DFT results

Within PBEsol ΔSCF on r2SCAN+rVV10 geometries, a surface Hf atom (bonded to 3 O, 4 F and H; 2.2 Å below the adsorbate-free surface's top heavy atom) beside intact adsorbed SiHMe3 on HfO2(-111) (monoclinic, fluorinated, F coverage 18.3 nm⁻²) (coverage 0.76 per nm²) (remark: its lab check passed, but had no case like this; the surface is metastable, as it has a lower form; a bond of the surface opens; less sure for a transition metal in a compound) is found to have a ΔBE(Hf 4f7/2) vs. the substrate peak of 0.77 eV.
Within HSE06 ΔSCF on r2SCAN+rVV10 geometries, a Hf atom (bonded to 4 N, and to O of the surface) of intact adsorbed Hf(NEt2)4 on amorphous Al2O3 with 7.2 OH per nm² (coverage 0.45 per nm²) (remark: not checked against measurements; one small patch, and a learned potential made the glass; the surface is metastable, as it has a lower form; at best metastable, as a reacted form is lower; less sure for a transition metal in a compound) is found to have a core-level Hf 4f7/2 binding-energy shift (relative to Hf bonded to 4 N in gaseous Hf(NEt2)4) of -0.54 eV.
Within HSE06 ΔSCF on r2SCAN+rVV10 geometries, a Hf atom (in a molecule with no bond to the surface; bonded to 3 N and 5 C) of intact adsorbed HfCp(NMe2)3 on (0001) surface of β-Si3N4 with NH2 and NH coverages of 6.0 and 6.0 nm⁻² (coverage 0.67 per nm²) (remark: not checked against measurements; less sure for a transition metal in a compound) is found to have a Hf 4f7/2 core-electron binding energy shift (ΔCEBE) from Hf attached to 3 N and 5 C in gaseous (C5H5)Hf[N(CH3)2]3 of -0.71 eV.
Within PBEsol ΔSCF on r2SCAN+rVV10 geometries, a Hf atom (bonded to 4 Cl, and to As of the surface) of intact adsorbed HfCl4 on bare (110) face of In0.5Ga0.5As (coverage 0.69 per nm²) (remark: not checked against measurements; the alloy is an ordered stand-in; less sure, as electrons probably drifted into a level that the hole pulls down; less sure for a transition metal in a compound) is found to have a ΔBE(Hf 4f7/2) vs. gas-phase HfCl4 (reference Hf bonded to 4 Cl) of -2.44 eV.
Within r2SCAN ΔSCF on r2SCAN+rVV10 geometries, a Hf atom (bonded to 4 N, and to N of the surface) of intact adsorbed Hf(NMe2)4 on bare, distorted (100) surface of cubic TaN (coverage 0.65 per nm²) (remark: not checked against measurements; the thin slab distorts; the surface is metastable, as it has a lower form; the slab is probably too thin, so it may be 0.4 eV off; less sure for a transition metal in a compound) is found to have a ΔBE(Hf 4f7/2) + Φ(adsorbate-free surface), relative to Hf coordinated to 4 N in gaseous Hf(NMe2)4 of -0.99 eV, an initial-state part of the Hf 4f7/2 shift (relative to Hf bonded to 4 N in gaseous Hf(NMe2)4, after adding the adsorbate-free surface's work function) of 1.67 eV and a final-state (screening) part of the Hf 4f7/2 shift (relative to Hf bonded to 4 N in gaseous Hf(NMe2)4, after adding the adsorbate-free surface's work function) of -2.66 eV.
A Hf atom (bonded to 4 N, and to O of the surface) of intact adsorbed Hf(NMe2)4 on AlN(0001) surface with 3/4 of the topmost Al atoms terminated by OH and the remaining 1/4 by H2O (coverage 1.00 per nm²) was studied in HSE06 ΔSCF on r2SCAN+rVV10 geometries (remark: not checked against measurements; the slab has an unscreened polarization field; the surface is metastable, as it has a lower form; at best metastable, as a reacted form is lower; less sure for a transition metal in a compound), where its Hf 4f7/2 CLS (reference: Hf bonded to 4 N in gas-phase TDMAHf) equals 0.09 eV.
A Hf atom (in C2H7Cl2HfN2; bonded to 2 N and 2 Cl, and to 2 O of the surface) of the adsorbed product of the step O-HfCl3* + Me2NNH2 → O-HfCl2(NHNMe2)* + HCl (earlier: HfCl4 binds at O-H and loses Cl as HCl) on α-cristobalite SiO2(101) with 4.9 Q³ silanols/nm² (coverage 0.61 per nm²) was studied in HSE06 ΔSCF on r2SCAN+rVV10 geometries (remark: not checked against measurements; the product may have lower forms; less sure for a transition metal in a compound), where its ΔBE(Hf 4f7/2) vs. gas-phase HfCl4 (reference Hf bonded to 4 Cl) equals -1.93 eV.
Within r2SCAN ΔSCF on r2SCAN+rVV10 geometries, a Hf atom (in C16H41HfN4; bonded to 4 N, and to O of the surface) of reacted Hf(NEt2)4 (turned into C16H41HfN4 (with H from the slab, on O)) on (-111)-oriented monoclinic ZrO2 after surface hydroxylation (4.5 × 10¹⁴ OH/cm² in bridging sites) (coverage 0.56 per nm²) (remark: not checked against measurements; other products may be lower; less sure for a transition metal in a compound) is found to have a core-level Hf 4f7/2 binding-energy shift (relative to Hf bonded to 4 N in gaseous Hf(NEt2)4) of 0.02 eV, an initial-state part of the Hf 4f7/2 shift (relative to Hf bonded to 4 N in gaseous Hf(NEt2)4) of 0.80 eV and a final-state (screening) part of the Hf 4f7/2 shift (relative to Hf bonded to 4 N in gaseous Hf(NEt2)4) of -0.78 eV.
A Hf atom (in C8H27HfN4; bonded to 4 N, and to O of the surface) of reacted Hf(NMe2)4 (turned into C8H27HfN4 (with H3 from the slab, on O)) on (111)-oriented TiN with O on every N site of the next growth layer and H attached to one of every three such O atoms (coverage 0.62 per nm²) was studied in PBEsol ΔSCF on r2SCAN+rVV10 geometries (remark: not checked against measurements; an idealized termination; other products may be lower; less sure for a transition metal in a compound), where its ΔBE(Hf 4f7/2) + Φ(adsorbate-free surface), relative to Hf coordinated to 4 N in gaseous Hf(NMe2)4 equals 0.34 eV.
A Hf atom (bonded to 4 Cl, and to O of the surface) of intact adsorbed HfCl4 on bare bixbyite In2O3(111) (coverage 0.56 per nm²) was studied in r2SCAN ΔSCF on r2SCAN+rVV10 geometries (remark: not checked against measurements; partly dissociated, with a bond stretched by over 18%; at best metastable, as a reacted form is lower; less sure for a transition metal in a compound), where its ΔBE(Hf 4f7/2) vs. gas-phase HfCl4 (reference Hf bonded to 4 Cl) equals -2.27 eV, its Hf 4f7/2 BE shift, initial-state part (reference: Hf bonded to 4 Cl in gas-phase HfCl4) equals -1.19 eV and its screening contribution to the Hf 4f7/2 binding energy shift with respect to Hf bound to 4 Cl atoms in gaseous HfCl4 equals -1.08 eV.